DFT results

GGA-PBEsol gives La1 Li1 Pt1 Sn1 (F-43m, #216) a compression modulus of 92 GPa.
GGA-PBEsol gives Ba5 S2 Se4 Sr1 (C2/m, #12) a compression modulus of 43 GPa.
PET-OMat-S (machine-learned potential) predicts that Ge2 Mg4 Pd1 Pt1 (P-6m2, #187) has a compression modulus of 82 GPa.
GGA-PBEsol predicts that Al6P5As (Pmm2) has a compression modulus of 84 GPa.
r²SCAN gives Ba1 Hf1 La2 O6 (R3, #146) a compression modulus of 106 GPa.
GGA-PBEsol gives La3Zn2Ga (Cmmm) a compression modulus of 54 GPa.
GGA-PBEsol gives Cu1 Nb2 Sb3 (P-4m2, #115) a compression modulus of 135 GPa.
PET-OMat-S (machine-learned potential) predicts that Ag3 Ga1 Sr1 (I4mm, #107) has a compression modulus of 53 GPa.
GGA-PBEsol predicts that Co4Ni (Immm) has a compression modulus of 241 GPa.
rVV10 gives Pt3 S4 Se2 (P3m1, #156) a compression modulus of 52 GPa.
GGA-PBEsol gives O12 Sb1 Sn2 Ta3 (P1, #1) a compression modulus of 112 GPa.
HSE predicts that In3Al2As4Sb (R3m) has a compression modulus of 59 GPa.
SevenNet-0 (machine-learned potential) predicts that Al3 Co1 Ti2 (R-3m, #166) has a compression modulus of 131 GPa.
rVV10 gives As1 F1 Se1 (P21/m, #11) a compression modulus of 22 GPa.
PET-OMat-S (machine-learned potential) gives Pt1 Ta1 Zr1 (P4/nmm, #129) a compression modulus of 150 GPa.
vdW-DF2 gives TiMoSi2C4 (P3m1) a compression modulus of 170 GPa.